Calculated properties

compound, space group, system, method, remark, result
TiC, "Fm-3m, #225", "vacancy-assisted Sc migration, on Ti's site, paired with a vacancy of Ti", PBEsol on r2SCAN geometries, not checked against measurements, binding energy of the solute–vacancy pair (positive values mean binding) 0.43 eV
amorphous Al2O3 with 7.2 OH groups/nm², -, "W atom (in a molecule with no bond to the surface; bonded to 6 C) of intact adsorbed W(CO)6, coverage 0.90 per nm²", r2SCAN+rVV10, "one small patch, and a learned potential made the glass; the surface is metastable, as it has a lower form; a bond of the surface opens", minimum bond distance r_min(W–C) 2.03 Å; longest W-C bond distance 2.06 Å; height above the topmost non-hydrogen atom of the adsorbate-free surface 2.0 Å
a free-standing (112) film of 8 cation layers cut from tetragonal (P42/nmc) ZrO2, -, "indexed on a 3.6 × 3.6 × 5.2 Å cell, with 2 H2O taken up on each face per 37 Å² cell", r2SCAN+rVV10, not checked against measurements; the bare film is only metastable; it may have no barrier to the lower form; sensitive to the arrangement of H; only metastable, "Δ(E_vac − E_VBM) relative to the bare film (bulk VBM, mean of the two faces) -0.11 eV"
phosphosilicate glass (PSG) with P:Si = 1:8 (Si32P4O74 model), -, "reaction P-O + HBr → P-Br + H-O of one molecule with one P-O bond, at one 1.6 Å bond picked for a low transition state, with the attacked P bonded to 4 O, and the leaving O to 2 P at an angle of 133° to the bond", r2SCAN+rVV10, this method missed its lab check on reaction energies; the glass is a bond-switching model, overall reaction energy from the free gas molecule and guest-free glass to the product (negative if downhill) 0.82 eV
an extra Sn atom in amorphous HfO2, -, mean over cells' lowest sites, r2SCAN meta-GGA, not checked against measurements; a learned potential made the glass, charge-state transition level (+2/+4) referenced to the VBM 1.56 eV
wurtzite AlN, "P6_3mc, #186", "pair made of a vacant Al site and a S atom occupying a N lattice site, charge -1, spin 1/2, about C1 symmetry, nucleus: Al with 4 N at 1.87 to 1.89 Å, 1.89 Å from the atom with the most spin", PBEsol on HSE06 geometries, the isotropic part lacks core polarization, ²⁷Al isotropic hyperfine coupling constant -20.0 MHz; b(²⁷Al) = (A∥ − A_iso)/2 1.00 MHz
aqueous reaction between the NH2O⁻ anion and SiH2(SiH3)-H (a cluster analogue of silicon) that breaks the Si–H bond, -, "3 further explicit waters, etchant at 1 mol/L, associative path", ωB97M-V/SMD//B3LYP-D4, this method missed its lab check, gas-phase electronic contribution to the activation free energy at 25 °C -5.6 kJ/mol; continuum solvation contribution to the Gibbs energy of activation at 25 °C 24.4 kJ/mol; contribution of the zero-point energy change to the free energy of activation at 25 °C -0.5 kJ/mol; thermal enthalpy contribution to the Gibbs free energy of activation at 25 °C -0.5 kJ/mol; entropic contribution (−TΔS‡) to the Gibbs free energy of activation at 25 °C 49.4 kJ/mol
In at the coincidence interface between Cu(111) and bilayer graphene, -, "substituting on the most compressed Cu site, one solute atom per 0.66 nm², matched at 12:13 surface cells, rotated by 16.1°, graphene strained by -1.5% and -1.5%", r2SCAN+rVV10, "not checked against measurements; an idealized interface, with no sites tried inside the graphene", E_seg vs. substitutional solute in bulk Cu (E_seg < 0: segregation favored) 0.12 eV
"aqueous conversion of [Hg(C2O4)(OH)(H2O)]⁻ (distorted seesaw, singlet, ligand bound by 2 carboxyl O) to [Hg(C2O4)(OH)]⁻ (T-shaped, singlet, ligand bound by 2 carboxyl O)", -, "balanced by liquid water; ligand, in any protonation state: oxalate", r2SCAN-D4/SMD//B3LYP-D4 with no outer waters, not checked against measurements, standard free energy change ΔG° at 25 °C -4.4 kJ/mol
diamond cubic Si, -, "pair made of the Cr interstitial and substitutional Zn, net spin 3 μB at charge +1 and 4 μB at charge 0", DD-r2SCAN, such values missed their lab check, emission FWHM at 0 K for electron capture in charge state +1 0.10 eV; free-to-bound emission linewidth at 0 K (hole capture in charge state 0) 0.10 eV
abstraction In(CH3)3(g) + F(g) → In(CH2)(CH3)2(g) + HF(g), -, -, ωB97M-V//ωB97X-D3(BJ), -, reaction enthalpy ΔHr (298 K) -141.7 kJ/mol; Gibbs free energy of reaction at 100 °C and 1 bar -149.8 kJ/mol; Gibbs free energy of reaction at 200 °C and 1 bar -152.6 kJ/mol; Gibbs free energy of reaction at 300 °C and 1 bar -155.5 kJ/mol; Gibbs free energy of reaction at 400 °C and 1 bar -158.4 kJ/mol
reaction Rh(cod)(Cp)* → Rh(cod)* + (Cp)* on Rh(111) precovered with 7.6 CO per nm², -, "1.57 nm² cell, cod: 1,5-cyclooctadiene", harmonic transition-state theory on r2SCAN+rVV10//rev-vdW-DF2, "the same calculation in rev-vdW-DF2 missed its lab check on clean surfaces' barriers; the path may rise further; only an estimate, as no saddle converged; the slab's lower magnetic state isn't used; may be too fast, as any rise to the separated fragments isn't counted", log10 of the forward rate constant in s⁻¹ at 200 °C 8.7; log10 of the forward rate constant in s⁻¹ at 300 °C 9.3; log10 of the forward rate constant in s⁻¹ at 400 °C 9.8
"SiF4 + GeH3 → SiF3 + GeH3F (abstraction, gas phase)", -, -, transition-state theory with Eckart tunneling on PBE0-D3(BJ)//ωB97X-D3(BJ), -, log10(k∞/cm³ molecule⁻¹ s⁻¹) at 100 °C -33.9; log10(k∞/cm³ molecule⁻¹ s⁻¹) at 200 °C -29.4; log10(k∞/cm³ molecule⁻¹ s⁻¹) at 300 °C -26.4; log10(k∞/cm³ molecule⁻¹ s⁻¹) at 400 °C -24.3
amorphous Si2N2O, -, "reaction Si-N + CH3OH → Si-OCH3 + H-N of one molecule with one Si-N bond, at one 1.72 Å bond picked as typical, with the attacked Si bonded to 4 N, and the leaving N to 3 Si at angles of 118° and 128° to the bond", r2SCAN+rVV10, this method missed its lab check on reaction energies; a learned potential made the glass; other bonds change too; the attacked bond doesn't fully break, "ΔG_rxn (25 °C, each gas at 1 bar) 2.73 eV; ΔG_rxn (400 °C, each gas at 1 bar) 3.54 eV; ΔG_rxn (900 °C, each gas at 1 bar) 4.59 eV"
amorphous HfO2 on an amorphous SiO2 substrate, -, Si atom (bonded to 3 O at 1.67 to 1.70 Å and 1 Hf at 2.79 Å; 2.8 Å from the defect's centre; 0.9 Å into the amorphous SiO2 from the interface) at an O vacancy with added H (charge -1; 1.6 Å into the amorphous HfO2 from the interface) in a stack, r2SCAN ΔSCF on HSE06 geometries, atoms' shifts narrowly missed their lab check; one small model of the interface; includes a wider rearrangement of the stack; atoms move off their sites; the frozen core made Si's shifts 12% too large in test molecules, defect-induced shift in the Si 2p binding energy of the same atom -1.77 eV
Pb2ZrTiO6, "R3m, #160", Sr atom occupying a Zr lattice site, DD-RSH-CAM, this charge state isn't settled, "nearest-neighbor Sr-O distance (charge state +2) 2.28 Å; Sr off-site displacement, q = +2 0.26 Å; nearest-neighbor Sr-O distance (charge state -2) 2.27 Å; Sr off-site displacement, q = -2 0.06 Å"
protonolysis reaction PtCl2(CO)2(g) + HBr(g) → PtBrCl(CO)2(g) + HCl(g), -, -, transition-state theory with Eckart tunneling on ωB97M-V//ωB97X-D3(BJ), this method missed its lab check on rates, log10(k∞/cm³ molecule⁻¹ s⁻¹) at 100 °C -22.1; log10(k∞/cm³ molecule⁻¹ s⁻¹) at 200 °C -20.2; log10(k∞/cm³ molecule⁻¹ s⁻¹) at 300 °C -18.9; log10(k∞/cm³ molecule⁻¹ s⁻¹) at 400 °C -18.0
aqueous-phase Si–Br bond cleavage by H2O in a Si(SiH3)3–Br cluster representing silicon after halogen etching, -, "no further explicit waters, etchant at 1 mol/L, direct path with no adduct", LC-ωPBE-D3(BJ)/SMD//B3LYP-D4, "this method missed its lab check; the change with temperature is unreliable; rough, as its top isn't a saddle", log10 of the per-bond transition state theory rate in s⁻¹ at 80 °C in pure H2O -4.5; log10 of the per-bond transition state theory rate in s⁻¹ at 160 °C in pure H2O -2.0
amorphous phase of In-Ga-Zn-O with 1:1:4 cation stoichiometry, -, "Ga atom (bonded to 4 O; 3.32 Å from the defect) at interstitial H (charge -1; as H on metal; nearest metals Zn at 1.6 Å, Ga at 2.2 Å, Ga at 2.6 Å, Ga at 3.0 Å and Zn at 3.1 Å)", r2SCAN meta-GGA, "not checked against measurements; a learned potential made the glass; usually not the lowest form at this charge; includes a lasting rearrangement of the glass; without the cell's charged background, about 0.2 eV higher per unit of positive charge; with the core hole its sign may differ", "ΔEB(Ga 1s, initial state) with respect to the pristine-film Ga average -0.09 eV; initial-state Ga 1s core-level shift (CLS) from the same atom's binding energy in the pristine structure 0.04 eV"
amorphous Ta2O5 with 4.7 OH per nm², -, "surface O atom (bonded to 2 Ta, and to Ta of the adsorbate; 2.0 Å below the adsorbate-free surface's top heavy atom) beside the adsorbed product of the step O-H* + O-TaCl4* → (O)2TaCl3* + HCl (earlier: TaCl5 binds at O-H and loses Cl as HCl), coverage 0.79 per nm²", PBEsol ΔSCF on r2SCAN+rVV10 geometries, "its lab check passed, but had no case like this; one small patch, and a learned potential made the glass; the surface is metastable, as it has a lower form; the product may have lower forms", "O 1s core-level binding energy (CLBE, from the surface's pre-adsorption vacuum level, aligned to one measured peak) 534.88 eV; ΔEB(O 1s) relative to the substrate line -0.47 eV"
amorphous phase of In-Ga-Zn-O with 1:1:2 cation stoichiometry, -, "Zn atom (neighbours O at 1.97, 2.03, 2.03, 2.12 and 2.31 Å; nearest metal Zn at 2.99 Å; 2.79 Å from the defect) at an O vacancy (charge +2; the missing O was bonded to 4 In; nearest metals In at 2.3 Å, In at 2.4 Å, In at 2.4 Å, Zn at 2.8 Å and In at 3.3 Å)", r2SCAN meta-GGA, such values missed their lab check; a learned potential made the glass; includes a lasting rearrangement of the glass, ⁶⁷Zn quadrupolar coupling constant C_Q -15.4 MHz; asymmetry parameter η of the electric field gradient tensor 0.71
hydroxylated m-HfO2(-111) with terminal and bridging OH coverages of 2.3 and 2.3 nm⁻², -, "O atom (in C6H15O3Ti; bonded to C and Ti) of the adsorbed product of the step O-Ti(OiPr)3* + H2O → O-Ti(OH)(OiPr)2* + iPrOH (earlier: Ti(OiPr)4 binds at O-H and loses OiPr as iPrOH), coverage 0.76 per nm²", r2SCAN+rVV10, the product may have lower forms, length of the O–C bond 1.41 Å; length of the O–Ti bond 1.80 Å; height above the topmost non-hydrogen atom of the adsorbate-free surface 2.4 Å
Ge segregant at the coincidence interface between Rh(111) and β-Si3N4(0001), -, "most stable site, one solute atom per 1.56 nm², matched at 25:3 surface cells, rotated by 30°, Si3N4 strained by 2% and 2%", r2SCAN meta-GGA, "an idealized interface, with no sites tried inside the Si3N4", shortest Ge–Rh interatomic distance involving the solute 2.46 Å; shortest Ge–N interatomic distance involving the solute 3.28 Å; Bader charge of the Ge solute 0.53 e; atomic volume of the Ge solute (Voronoi) 14.7 Å^3
InGaZnO4, "P2/m, #10", "pair made of a Zn-on-Ga antisite and a N atom occupying an O lattice site, with its cations ordered, on the O site with 2 Ga + 2 Zn neighbours at a mean 1.99 Å, net spin 2 μB at charge +2 and 1 μB at charge +1, in a metastable form at charge +2", r2SCAN meta-GGA, one charge is never the lowest (negative U); such values missed their lab check, "effective vibrational energy ħΩ of the charge +2 state along the +2/+1 configuration coordinate 20 meV; reorganization energy in charge state +1, from the optimized geometry of charge state +2 1.21 eV; Huang–Rhys factor in charge state +1, starting from the geometry of charge state +2 47; effective vibrational energy ħΩ of the charge +1 state along the +2/+1 configuration coordinate 22 meV"
InAlP2, "P-4m2, #115", "Re atom occupying an In lattice site, with the pure elements as reservoirs", HSE06 hybrid DFT, a hybrid suits this metal reservoir poorly; not checked against measurements, "formation energy with the Fermi level at midgap 2.60 eV; thermodynamically stable charge state at EF = E_VBM + Eg/2 0.00 e; defect formation energy ΔHD,q (q = +2, EF = EV) 1.69 eV; defect formation energy ΔHD,q (q = +1, EF = EV) 1.82 eV; defect formation energy ΔHD,q (q = 0, EF = EV) 2.60 eV; defect formation energy ΔHD,q (q = -1, EF = EV) 4.51 eV"
reaction Ni(tmeda)Cl* + AlH(CH3)2Cl* → NiH(tmeda)Cl* + Al(CH3)2Cl* on Al-terminated NiAl(100), -, tmeda: tetramethylethylenediamine, RPBE//rev-vdW-DF2, "a bond is so stretched that an adsorbate may be little more than its pieces; the barrier may be far too high, as the path may not begin at the reactant's lowest pose; no saddle, as the path falls straight to the products", "barrier along the proposed path, relative to the separately adsorbed reactants 0.83 eV"
Au, "Fm-3m, #225", "vacancy-assisted Cr migration, on Au's site, paired with a vacancy of Au", RPBE on r2SCAN geometries, the same calculation in r2SCAN missed its lab check on differences between solutes, Q with thermal equilibrium vacancies 1.09 eV; activation energy of diffusion at a fixed vacancy concentration 0.80 eV
Sc2Al, "P6_3/mmc, #194", "chemical (antisite) disorder, long-range order parameter 0.76, where 1 is ordered and 0 random", DFT (PBEsol), -, closest Al···Al contact 2.60 Å; shortest Al–Sc distance 2.74 Å; closest Sc···Sc contact 2.80 Å
amorphous Ga-Zn-O with Ga:Zn = 5:1, -, "O atom (bonded to 3 Ga; 3.37 Å from the defect) at an O vacancy (charge 0; the missing O was bonded to 3 Ga; nearest metals Ga at 1.4 Å, Ga at 1.6 Å, Ga at 2.6 Å, Ga at 3.3 Å and Ga at 3.3 Å)", LAK on r2SCAN geometries, such values missed their lab check; a learned potential made the glass; includes a lasting rearrangement of the glass, nuclear quadrupole coupling constant C_Q of ¹⁷O 6.28 MHz
amorphous GeS2, -, "one HCl molecule, at one cell's bottleneck, centred 2.34 Å from the nearest atom of the undisturbed glass, closest contact H to S 2.69 Å", transition-state theory on r2SCAN+rVV10, "not checked against measurements; a learned potential made the glass; may hold only below about 10^4 Pa; for the intact gas, which may also react with the glass; the top is approximate, as no saddle converged; uncertain by an order of magnitude or more; a real film may be far more permeable", log10 P at 25 °C for that cell (dilute-gas permeability P in mol/(m·s·Pa)) -22.3
clean Ir(111) surface, -, "O atom (bonded to H and Si, and to Ir of the surface) of intact adsorbed SiMe3(OH), coverage 0.98 per nm²", r2SCAN ΔSCF on r2SCAN+rVV10 geometries, not checked against measurements, "core-level O 1s binding-energy shift (relative to O bonded to H and Si in gaseous SiMe3(OH), after adding the adsorbate-free surface's work function) -0.40 eV; initial-state part of the O 1s shift (relative to O bonded to H and Si in gaseous SiMe3(OH), after adding the adsorbate-free surface's work function) 2.61 eV; final-state (screening) part of the O 1s shift (relative to O bonded to H and Si in gaseous SiMe3(OH), after adding the adsorbate-free surface's work function) -3.01 eV"
Al3Zr, "I4/mmm, #139", "freestanding [110]-oriented nanowire, 0.56 nm in diameter,, D023 structure, 8 atoms per repeat, as Al6Zr2", r2SCAN meta-GGA, "not checked against measurements; partly reconstructed from the ideal cut; magnetic here, unlike the bulk, perhaps spuriously", energy per atom relative to the bulk crystal at 0 K 1.360 eV per atom; effective surface energy γ_eff at 0 K (excess energy per nominal area) 1.76 J m-2